| formula | symmetry | system | method | remark | result |
|---|---|---|---|---|---|
| orthorhombic Sb2SrZn | Pnma | relaxed using the r2SCAN functional, b the shortest axis and a the longest | r²SCAN + spin-orbit coupling + Boltzmann transport with a constant mean free path | not checked against measurements; without dispersion, so weakly bound layers or chains may lie too far apart; its Fermi surface is small, so slight doping could change this greatly | transverse orbital magnetoresistance Δρ/ρ at Bλ = 100 T nm (averaged over three axes) 7.9 %; transverse orbital magnetoresistance Δρ/ρ at Bλ = 1000 T nm (averaged over three axes) 250 %; orbital magnetoresistance with field parallel to current (average of three axes, B times mean free path = 100 T nm) 1.9 %; orbital magnetoresistance with field parallel to current (average of three axes, B times mean free path = 1000 T nm) 21 % |
| second transition state in the aqueous cleavage of the Si-N bond of Si(OH)2-NH in the ring Si(OH)2NH(SiH2NH) (a cluster model of silicon nitride) by water (helped by H3PO4) | - | 3 further explicit waters, etchant at 1 mol/L, associative path; at this point: Si-N breaks and 2 H transfers | B3LYP-D4/C-PCM | - | length of the Si–N bond to the leaving group 2.125 angstrom; magnitude of the imaginary wavenumber 487 cm⁻¹ |
| atomic H adsorbed on α-cristobalite SiO2(101) with 4.9 OCH3 per nm² | - | coverage 0.61 per nm², reacted: CH4 (with CH3 from the surface, unbound) | RPBE-D3//r²SCAN+rVV10 | not checked against measurements; other products may be lower | energy change on reactive adsorption of the gas-phase molecule (negative if exothermic) -1.69 eV |
| HfO2 (amorphous) on WSe2 (monolayer) | - | Hf atom (bonded to 8 O at 1.93 to 2.74 Å; 1.9 Å from the defect's centre; 2.9 Å into the amorphous HfO2 from the interface) at an O dangling bond (backed by two Hf) (charge -1; 1.5 Å into the amorphous HfO2 from the interface) in a stack | PBEsol ΔSCF on HSE06+D3(BJ) geometries | atoms' shifts narrowly missed their lab check; one small model of the interface; the frozen core made Hf's shifts 21% too large in test molecules | XPS binding-energy shift of Hf 4f from the same atom's defect-free value -0.53 eV; initial-state term of ΔE_B(Hf 4f) relative to the same atom in the defect-free model -0.51 eV; contribution of final-state screening to the hafnium 4f XPS shift compared with the same atom without the defect -0.02 eV |
| a-Si3N4 with an areal density of 4.3 per nm² for NH2 and 4.3 per nm² for NH | - | reaction N-H* + Ru(tmm)(CO)3 → N-Ru(CO)3(tmm·H)* (Ru(tmm)(CO)3 = tricarbonyl(trimethylenemethane)ruthenium) at a full inhibitor layer of benzoic acid (bound by PhCOOH + NH2* → C7H5O2* + NH3; 4.3 per nm²), cell footprint 1.16 nm², gas pressure set to 10 Pa | transition-state theory on rev-vdW-DF2//r²SCAN+rVV10 | not checked against measurements; from a constrained structure, not a true saddle; its edge-sharing tetrahedra may be unusually reactive; one patch of a glass that a learned potential made; the final products' energy is unknown; the slab has a lower form; with estimated vibrations | log10 of the net turnover frequency in s⁻¹ at 150 °C, neglecting competing reactions -56.5; log10 of the net turnover frequency in s⁻¹ at 250 °C, neglecting competing reactions -45.8; log10 of the net turnover frequency in s⁻¹ at 350 °C, neglecting competing reactions -38.5 |
| gaseous MoCl2(OiPr) | - | name: dichloro(isopropoxo)molybdenum | ωB97M-V//ωB97X-D3(BJ) | not checked against measurements | EA_ad 1.72 eV |
| AlMe3 adsorbed on hydroxylated β-Ga2O3(010), with 5.8 terminal OH and 5.8 bridging OH per nm² | - | coverage 0.73 per nm², reacted: split into AlC2H6 (on O) and CH3 (on Ga), 1 Al-C bond opened | HSE06-D3//r²SCAN+rVV10 | not checked against measurements; counts from the monomer, though the vapour can be largely dimers; other products may be lower | energy change on reactive adsorption of the gas-phase molecule (negative if exothermic) -2.53 eV |
| an adlayer of NH on W(110) | - | 1.14 nm² cell | r²SCAN+rVV10//rev-vdW-DF2 | the surface itself rearranges; a forced packing, past saturation | adsorbate formation energy averaged over the layer, 14.9 nm⁻², with chemical potentials set by NH3(g) and H2(g) -1.08 eV; adsorbate formation energy averaged over the layer, 15.8 nm⁻², with chemical potentials set by NH3(g) and H2(g) -0.87 eV |